DFT results

With HSE06, we obtain for Li2MgCdHfO5 [Cm] a computed band gap of 4.44 eV.